First-principles data

| compound | symmetry | system | method | unit cell dimension a [Å] | b-axis length [Å] | c [Å] | mass density [g/cm³] | average nearest-neighbour interatomic distance [Å] | shortest Ag nearest-neighbour distance [Å] |
|---|---|---|---|---|---|---|---|---|---|
| AgCu₃In₂ | Amm2 | -1.2% biaxial strain parallel to (001) | PBEsol | 4.526 | 4.549 | 9.005 | 9.461 | 2.644 | 2.607 |